DFT results

DFT (r2SCAN) gives Ca2MgAu2 (#71) a Debye temperature ΘD from the average sound velocity of 202.9 K.
DFT (r2SCAN) gives NaHS (P21/m) a Debye temperature ΘD from the average sound velocity of 317.5 K.
DFT-PBEsol predicts that Pt3Au2Ga2 (#166) has a Debye temperature ΘD from the average sound velocity of 175.0 K.
DFT-PBEsol gives Zr2PtNiGe2 (#160) a Debye temperature ΘD from the average sound velocity of 359.8 K.
DFT (r2SCAN) gives MoGaO4 (#65) a Debye temperature ΘD from the average sound velocity of 674.1 K.
hybrid DFT (HSE06) gives MgCdS2 (Amm2) a Debye temperature ΘD from the average sound velocity of 223.0 K.
DFT (r2SCAN) predicts that Na4CdAs2 (R-3m) has a Debye temperature ΘD from the average sound velocity of 217.2 K.
DFT (r2SCAN) predicts that Hf2Mn (#139) (lattice parameters set to Ta2Mn values) has a Debye temperature ΘD from the average sound velocity of 296.1 K.
PET-OMat-S (machine-learned potential) predicts that LuFeSi (#139) has a Debye temperature ΘD from the average sound velocity of 340.9 K.
DFT-PBEsol gives imiterite (Ag2HgS2) a Debye temperature ΘD from the average sound velocity of 164.9 K.
DFT (r2SCAN) predicts that Y4SnSbS2 (#10) has a Debye temperature ΘD from the average sound velocity of 319.7 K.
DFT (r2SCAN) predicts that K2ScH5 (P4/mmm) has a Debye temperature ΘD from the average sound velocity of 321.8 K.
hybrid DFT (HSE06) gives SrLi2Ni (Cmcm) (on the lattice of SrLi2Pd) a Debye temperature ΘD from the average sound velocity of 245.0 K.
DFT (r2SCAN) predicts that Y2Al3 (#63) has a Debye temperature ΘD from the average sound velocity of 434.4 K.
DFT (r2SCAN) gives Ca4P2BrI (#166) a Debye temperature ΘD from the average sound velocity of 298.4 K.
DFT-PBEsol gives Pb4CdS5 (I4) a Debye temperature ΘD from the average sound velocity of 217.4 K.
DFT (r2SCAN) gives Nb2Mn (#139) a Debye temperature ΘD from the average sound velocity of 395.2 K.
DFT (r2SCAN) predicts that ZrIn3 (#139) has a Debye temperature ΘD from the average sound velocity of 302.5 K.
DFT-PBEsol predicts that Rb2KAu3Bi2 (#166) has a Debye temperature ΘD from the average sound velocity of 102.9 K.
DFT-PBEsol predicts that LiO2Cl (#63) has a Debye temperature ΘD from the average sound velocity of 345.0 K.
DFT (r2SCAN) predicts that Ta4IrZn3 (#47) has a Debye temperature ΘD from the average sound velocity of 305.0 K.
DFT (r2SCAN) gives In3ScO6 (#148) (lattice parameters set to Y3ScO6 values) a Debye temperature ΘD from the average sound velocity of 419.5 K.
DFT (r2SCAN) predicts that Ti2HfMoC4 (#12) (lattice parameters set to Ti2VMoC4 values) has a Debye temperature ΘD from the average sound velocity of 815.7 K.
BEEF-vdW gives Ti2CoMg (#216) (remark: doubtful) a Debye temperature ΘD from the average sound velocity of 269.8 K.
DFT-PBEsol predicts that VRh2 (#139) (lattice parameters set to CrRh2 values) has a Debye temperature ΘD from the average sound velocity of 477.0 K.
DFT-PBEsol predicts that Mg2Hg3ZnS6 (#156) has a Debye temperature ΘD from the average sound velocity of 211.7 K.
DFT (r2SCAN) predicts that MgCd2Sn2S5 (#166) has a Debye temperature ΘD from the average sound velocity of 304.1 K.
DFT-PBEsol predicts that Co6AlGaSi4 (#191) has a Debye temperature ΘD from the average sound velocity of 603.3 K.
DFT-PBEsol predicts that Lu3Ru2Zn4 (#12) has a Debye temperature ΘD from the average sound velocity of 240.9 K.
DFT-PBEsol predicts that Cs2AuCuTe2 (#12) has a Debye temperature ΘD from the average sound velocity of 90.58 K.
DFT-PBEsol gives Co3PtGe4 (#12) (lattice parameters set to Co3NiGe4 values) a Debye temperature ΘD from the average sound velocity of 416.6 K.
DFT (r2SCAN) predicts that CsHg (P-1) has a Debye temperature ΘD from the average sound velocity of 63.75 K.